DFT results

the transition state of the gas-phase ligand exchange Ni(Me-amd)2 + BH3 → NiH(Me-amd) + BH2N(C(CH3)(NCH3))(CH3) (singlet path, step 2 of 2; Me-amd: N,N'-dimethylacetamidinate) was studied in ωB97X-D3(BJ) (remark: spin-contaminated), where its B-N distance (bond that the reaction forms) equals 1.41 Å and its B-N Mayer bond order (bond that the reaction forms) equals 1.26.